Mo3Te4(10-11) (R-3) covered by TaS2(0001) (P6_3/mmc) was studied in r²SCAN+rVV10, where its ideal work of separation (W_sep) equals 0.353 J m⁻², its smallest cross-interface atomic separation equals 2.83 Å and its contact potential difference equals 1.12 eV.
InGaSb2(100) (P-4m2) [zincblende (110)] covered by Ag2SiO3(010) (P2_12_12_1) was studied in r²SCAN+rVV10, where its ideal work of separation (W_sep) equals 1.37 J m⁻², its smallest cross-interface atomic separation equals 2.04 Å and its interfacial dipole equals 0.476 eV.
P42/nmc HfO2(101) on Fm-3m ZrO2(111) was studied in r²SCAN+rVV10, where its ideal work of separation (W_sep) equals 2.88 J m⁻², its smallest cross-interface atomic separation equals 2.07 Å and its interfacial dipole equals 0.126 eV.
Ti2InN(0001) (P6_3/mmc) covered by Pt(111) (Fm-3m) was studied in r²SCAN+rVV10, where its ideal work of separation (W_sep) equals 6.27 J m⁻², its smallest cross-interface atomic separation equals 2.42 Å and its contact potential difference equals 0.919 eV.